SOGGA run on GePtTi [P63mc, no. 186] finished: density of states within about 0.2 eV of the Fermi level = 0.342 states/eV per atom
HSE06 run on KNbO3 [R-3, no. 148] finished: calculated band gap = 5.5 eV
r2SCAN+D3(BJ) run on AsBrSe [P63mc, no. 186] finished: volume = 26 Å³ per atom
r²SCAN run on O6SbScSr2 [R-3, no. 148] (remark: doubtful) finished: hole mass (harmonic mean over directions) = 2.179 m_e
GGA-PBEsol run on O9SnSr3Ti2 [P-3m1, no. 164], -2.4% strain applied along the [11-20] axis finished: lowest optical phonon at the zone centre (negative if imaginary) = -54.34 cm⁻¹, mean electronic relative permittivity = 5.325, long-wavelength refractive index (mean over directions) = 2.308
HSE06 run on Ga2SeSTe [Cc] (remark: doubtful: it includes the strain energy of another functional's geometry) finished: energy of mixing from Ga2Se2Te and Ga2S2Te in the I41md structure = 0.679 meV/atom
HSE06 run on Al2Cd2Se6Zn [P1, no. 1] finished: calculated smallest direct gap = 2.529 eV
r2SCAN-L run on WH [P63/mmc] finished: calculated band gap = 0.0 eV